According to SevenNet-0 (machine-learned potential), Hf₂TiVO₈ [#44] (remark: doubtful: the cell and its end members may not have kept one structure) has a ΔE_mix vs. I41md HfVO₄ and I41md HfTiO₄ of 0.801 meV atom⁻¹.